Relaxed structures from a DFT study of these cases:
- solid Ru(C5Me5)(CO)2Cl; molecular crystal, an ordered model of a disordered crystal
- gaseous Ru(C5Me5)(CO)2Cl; an ordered model of a disordered crystal

They can include metastable forms, forms that only their symmetry keeps from distorting, and reference structures, such as a clean host or a free molecule. Many lattices were held, and may come from another functional.

The crystal (RuC12H15O2Cl), relaxed in rev-vdW-DF2 with the lattice free:
{"group": "P-1", "cell": {"a": 6.743, "b": 7.767, "c": 12.699, "alpha": 84.04, "beta": 86.36, "gamma": 72.99}, "sites": [["C", "2i", 0.0384, 0.4822, 0.1775], ["C", "2i", 0.1026, 0.3327, 0.4201], ["C", "2i", 0.1534, 0.2937, 0.2173], ["C", "2i", 0.1763, 0.2237, 0.3276], ["C", "2i", 0.211, 0.1508, 0.0362], ["C", "2i", 0.2283, 0.1412, 0.1536], ["C", "2i", 0.2754, 0.034, 0.3315], ["C", "2i", 0.3072, 0.9832, 0.2231], ["C", "2i", 0.3209, 0.9024, 0.4271], ["C", "2i", 0.3877, 0.7219, 0.8753], ["C", "2i", 0.3972, 0.7938, 0.1952], ["C", "2i", 0.4421, 0.6612, 0.6712], ["Cl", "2i", 0.1995, 0.0657, 0.7148], ["H", "2i", 0.0381, 0.5809, 0.2337], ["H", "2i", 0.0554, 0.1449, 0.0176], ["H", "2i", 0.0633, 0.6539, 0.5629], ["H", "2i", 0.104, 0.5242, 0.101], ["H", "2i", 0.1176, 0.4703, 0.4036], ["H", "2i", 0.1256, 0.5081, 0.8338], ["H", "2i", 0.1871, 0.269, 0.492], ["H", "2i", 0.2091, 0.8219, 0.4333], ["H", "2i", 0.2302, 0.278, 0.9965], ["H", "2i", 0.2929, 0.7128, 0.2262], ["H", "2i", 0.3053, 0.9695, 0.5006], ["H", "2i", 0.3253, 0.0379, 0.0008], ["H", "2i", 0.4161, 0.7857, 0.1093], ["H", "2i", 0.451, 0.2676, 0.7686], ["H", "2i", 0.4776, 0.8073, 0.4207], ["O", "2i", 0.323, 0.6565, 0.952], ["O", "2i", 0.4167, 0.557, 0.6173], ["Ru", "2i", 0.4906, 0.183, 0.244]]}

A free molecule (12 C, 1 Cl, 15 H, 2 O and 1 Ru atoms), relaxed in rev-vdW-DF2:
31
pbc="F F F"
H -2.089 -0.923 2.292
H -3.104 -0.106 1.084
H -2.337 0.834 2.384
H 1.758 -1.228 2.422
H 0.064 -1.353 2.938
H 0.98 0.137 3.255
H -3.074 1.084 -0.796
H -2.061 1.088 -2.259
H -2.105 2.523 -1.199
H 3.177 0.417 -0.794
H 3.123 -0.493 0.731
H 3.116 1.283 0.758
H 0.682 2.759 -2.039
H 0.345 1.272 -2.967
H 1.96 1.54 -2.268
O -2.071 -3.389 0.092
O 2.199 -3.17 -0.93
Cl -0.692 -1.277 -2.994
C -1.302 -2.579 -0.239
C 1.287 -2.448 -0.866
C -2.193 -0.01 1.689
C 0.816 -0.67 2.519
C -2.113 1.419 -1.21
C 2.742 0.399 0.214
C 0.884 1.676 -2.096
C -0.986 0.232 0.839
C 0.375 -0.105 1.206
C -0.959 0.879 -0.433
C 1.247 0.42 0.172
C 0.435 1.001 -0.844
Ru -0.102 -1.212 -0.662

A free molecule (12 C, 1 Cl, 15 H, 2 O and 1 Ru atoms), relaxed in rev-vdW-DF2:
31
pbc="F F F"
H 2.325 2.105 1.421
H 0.722 2.877 1.429
H 1.657 2.781 -0.08
H -1.911 0.549 2.567
H -0.621 1.752 2.797
H -0.434 0.114 3.469
H 3.176 -0.019 -1.216
H 2.288 1.406 -1.801
H 1.998 -0.182 -2.537
H -1.442 -2.977 0.635
H -2.313 -1.701 1.519
H -0.906 -2.505 2.267
H 1.41 -3.004 -0.945
H 0.768 -2.11 -2.339
H -0.335 -3.021 -1.286
O -1.812 -0.454 -3.504
O -1.206 3.443 -1.571
Cl -3.292 0.477 0.116
C -1.566 -0.047 -2.44
C -1.194 2.318 -1.269
C 1.396 2.24 0.84
C -0.82 0.689 2.609
C 2.197 0.332 -1.587
C -1.317 -2.125 1.316
C 0.563 -2.39 -1.296
C 0.783 0.907 0.546
C -0.183 0.223 1.342
C 1.123 0.062 -0.581
C -0.414 -1.085 0.741
C 0.406 -1.188 -0.419
Ru -1.044 0.532 -0.74
